compound; space group; system; functional; remark; result
CrRb2F5; P4/mmm, No. 123; neutral vacancy on the Cr sublattice (V_Cr), 32 atoms/cell; PBEsol; doubtful: the moment doesn't fit the electron count, so bands are partly filled on this k-mesh; "M_tot per cell 1.712 μ_B; largest local magnetic moment (spin contribution) 1.796 μ_B"
CoBaNaH6; F-43m, No. 216; Y substitutional on Ba (Y_Ba), 1/4 substitution; r2SCAN+rVV10; doubtful: the moment doesn't fit the electron count, so bands are partly filled on this k-mesh; "M_tot per cell 0.556 μ_B; largest local magnetic moment (spin contribution) 0.097 μ_B"
AuRbF6; R-3, No. 148; neutral F self-interstitial (F_i), 24 atoms/cell; PBEsol+D3(BJ); -; "M_tot per cell 1 μ_B; largest local magnetic moment (spin contribution) 0.670 μ_B"
In4P3As; P3m1, No. 156; Ge substitutional on In (Ge_In) (site 4 of 8), 1/24 substitution; HSE06; doubtful: the k-mesh, or the interpolation on it, may be too coarse; "M_tot per cell 0.000 μ_B; largest local magnetic moment (spin contribution) 0.000 μ_B"
In7Te10; R32, No. 155; Al substitutional on Te (Al_Te) (site 3 of 5), 1/20 substitution; r2SCAN+rVV10; -; "M_tot per cell 1 μ_B; largest local magnetic moment (spin contribution) 0.303 μ_B"
dicalcium nitride hydride (Ca2NH); R-3m, No. 166; neutral vacancy on the H sublattice (V_H), 28 atoms/cell; r2SCAN; -; "M_tot per cell 1 μ_B; largest local magnetic moment (spin contribution) 0.019 μ_B"
m-hafnium(IV) oxide; -; Mg substitutional on Hf (Mg_Hf), 1/8 substitution; PBEsol; -; "M_tot per cell 2 μ_B; largest local magnetic moment (spin contribution) 0.433 μ_B"
BiCaBaBr; R-3m, No. 166; neutral vacancy on the Ca sublattice (V_Ca), 32 atoms/cell; r2SCAN; -; "M_tot per cell 2 μ_B; largest local magnetic moment (spin contribution) 0.297 μ_B"
stannic sulfide (SnS2); I41/amd, No. 141; Na substitutional on Sn (Na_Sn), 1/8 substitution; TASK; doubtful; "M_tot per cell 1 μ_B; largest local magnetic moment (spin contribution) 0.178 μ_B"
CaSr3Se4; Pm-3m, No. 221; Ag substitutional on Sr (Ag_Sr), 1/12 substitution; r2SCAN+D3(BJ); -; "M_tot per cell 1 μ_B; largest local magnetic moment (spin contribution) 0.175 μ_B"
hexagonal dilithium peroxide; P63/mmc, No. 194; Zr substitutional on Li (Zr_Li) (site 2 of 2), 1/16 substitution; r2SCAN; -; "M_tot per cell 3 μ_B; largest local magnetic moment (spin contribution) 0.408 μ_B"
Ru2Ge3; P-4c2, No. 116; Fe substitutional on Ge (Fe_Ge) (5-fold site), 1/24 substitution; PBEsol; -; "M_tot per cell 4.076 μ_B; largest local magnetic moment (spin contribution) 3.121 μ_B"
zinc orthosilicate-V; -; Nb substitutional on Si (Nb_Si), 1/4 substitution; PBEsol; doubtful: the moment doesn't fit the electron count, so bands are partly filled on this k-mesh; "M_tot per cell 0.780 μ_B; largest local magnetic moment (spin contribution) 0.513 μ_B"
3C-carborundum; F-43m, No. 216; Br substitutional on C (Br_C), 6.25% Br-doped; LDA; doubtful; "M_tot per cell 0.215 μ_B; largest local magnetic moment (spin contribution) 0.002 μ_B"
dilithium cuprate (Li2CuO2); C2/m, No. 12; Se substitutional on O (Se_O), 1/12 substitution; r2SCAN+D4; -; "M_tot per cell 6 μ_B; largest local magnetic moment (spin contribution) 0.644 μ_B"
W2CuSrO8; P-1, No. 2; La substitutional on Sr (La_Sr), 1/4 substitution; PBEsol; doubtful: two programs disagree under PBEsol; M_tot per cell 3 μ_B
Ga2In2P3As; P1, No. 1; neutral vacancy on the Ga sublattice (V_Ga) (site 4 of 4), 32 atoms/cell; PBEsol; doubtful: the moment doesn't fit the electron count, so bands are partly filled on this k-mesh; "M_tot per cell 0.893 μ_B; largest local magnetic moment (spin contribution) 0.268 μ_B"
Na2GeS3; P21/c, No. 14; As substitutional on S (As_S) (5-fold site), 1/12 substitution; PBEsol+D3(BJ); -; "M_tot per cell 1 μ_B; largest local magnetic moment (spin contribution) 0.340 μ_B"
alpha-NiMoO4; C2/m; Pt substituting for Ni (site 2 of 2), 1 in 4; PBEsol+SOC; -; "M_tot per cell 5.975 μ_B; largest local magnetic moment (spin contribution) 1.508 μ_B; largest single-atom μ_orb (magnitude) 0.177 μ_B"
akimotoite (magnesium metasilicate); -; Nb substitutional on Si (Nb_Si), 1/8 substitution; PBEsol+U; -; "M_tot per cell 1 μ_B; largest local magnetic moment (spin contribution) 0.736 μ_B"
epsilon-iron monosilicide; -; Ir substitutional on Si (Ir_Si), 25% Ir-doped; PBEsol; -; "M_tot per cell 5.007 μ_B; largest local magnetic moment (spin contribution) 1.331 μ_B"
Li2Ba2ZrS5; C2/m; Pt substituting for Li, 1 in 6; r2SCAN; -; "M_tot per cell 1 μ_B; largest local magnetic moment (spin contribution) 0.400 μ_B"
CsNiBr3; P63/mmc; neutral Br vacancy, 30-atom cell; GAM; -; "M_tot per cell 11 μ_B; largest local magnetic moment (spin contribution) 1.326 μ_B"
Sr3GeO5; P-43m; neutral Ge vacancy, 36-atom cell; r2SCAN+D3(BJ)-ATM; -; "M_tot per cell 4 μ_B; largest local magnetic moment (spin contribution) 0.699 μ_B"
BiKSeTe; R3m, No. 160; Sb substitutional on Se (Sb_Se), 1/7 substitution; TASK; -; "M_tot per cell 1 μ_B; largest local magnetic moment (spin contribution) 0.198 μ_B"
PbIn2CaBr6; R3, No. 146; neutral vacancy on the Br sublattice (V_Br) (site 1 of 2), 30 atoms/cell; r2SCAN; -; "M_tot per cell 1 μ_B; largest local magnetic moment (spin contribution) 0.221 μ_B"
Ga5In3N8; Pm, No. 6; neutral vacancy on the Ga sublattice (V_Ga) (site 4 of 5), 32 atoms/cell; r2SCAN+D3(BJ); -; "M_tot per cell 3 μ_B; largest local magnetic moment (spin contribution) 0.662 μ_B"
Ti4Pd3CaO12; Im-3, No. 204; vanadium substitutional on Ti, 1/8 substitution; r2SCAN; -; "M_tot per cell 1 μ_B; largest local magnetic moment (spin contribution) 0.954 μ_B"
K2SnSeTe; P-1; As substituting for Se, 1 in 6; LDA; doubtful; "M_tot per cell 0.002 μ_B; largest local magnetic moment (spin contribution) 0.001 μ_B"
CoHgC4N4S4; I-4, No. 82; B substitutional on C (B_C), 12.5% B-doped; TASK; -; "M_tot per cell 6.987 μ_B; largest local magnetic moment (spin contribution) 2.890 μ_B"
AuRbC2; P4/mmm, No. 123; neutral Cu at an interstitial site (Cu_i), 32 atoms/cell; PBEsol; doubtful; "M_tot per cell 0.111 μ_B; largest local magnetic moment (spin contribution) 0.002 μ_B"
uranium oxide telluride (UOTe); P4/nmm, No. 129; Cl substitutional on O (Cl_O), 1/8 substitution; rVV10+U; -; "M_tot per cell 17.25 μ_B; largest local magnetic moment (spin contribution) 1.885 μ_B"